Compound & Symmetry & System & Functional & Remark & Surface energy [J/m2] \\
\hline
NiAuIn2 (11-20) surface & P-3m1 & d_slab = 6.2 Å & PET-OMat-S (machine-learned potential) & - & 0.74 \\
Cd4HgS4Se & Imm2 & (010) surface, 8.3 Å film & DFT (PBEsol) & - & 0.36 \\
ordered InAs0.5Sb0.5 (110) surface & I-42d & d_slab = 13.4 Å & DFT (PBEsol) & - & 0.49 \\
FeCo2Pt5Ni2 (110) surface & P4/mmm & d_slab = 5.7 Å & EAM (force field) & - & 2.54 \\
TlCl (001) surface & Fm-3m & d_slab = 12.7 Å & HSE06 hybrid DFT & - & 0.05 \\
W2MoGe2Si4 & I4mm & (110) surface, 4.6 Å film & r2SCAN meta-GGA & - & 2.10 \\
La2ScZn (110) surface & P4mm & d_slab = 5.0 Å & HSE06 hybrid DFT & doubtful: it includes the strain energy of another functional's geometry & 0.83 \\
RuRh2Co2Al5 (010) surface & Cm & d_slab = 4.1 Å & PET-OMat-S (machine-learned potential) & - & 2.05 \\
TaVMoC2 (11-20) surface & R3m & d_slab = 7.6 Å & MACE-MPA-0 (machine-learned potential) & - & 2.85 \\
Sn2NiF6 (10-10) surface & P-3 & d_slab = 5.1 Å & HSE06 hybrid DFT & - & 0.10 \\
PdPt3Ge2 (110) surface & Pmc2_1 & d_slab = 9.9 Å & r2SCAN meta-GGA & - & 1.29 \\
Fe2CoNi2 (0001) surface & R-3m & d_slab = 10.1 Å & MEAM (force field) & - & 1.63 \\
ZrNb2CN2 & P-3m1 & (10-10) surface, 8.2 Å film & optB88-vdW & doubtful: it includes the strain energy of another functional's geometry & 2.64 \\
Cr2Al3 & P4132 & (001) surface, 9.7 Å film & SevenNet-0 (machine-learned potential) & - & 1.65 \\
Sr2IrO3 (100) surface & Immm & d_slab = 7.3 Å & r2SCAN meta-GGA & - & 1.23 \\
LiScPdSn & F-43m & (110) surface, 6.8 Å film & PET-OMAD-S (machine-learned potential) & - & 1.19 \\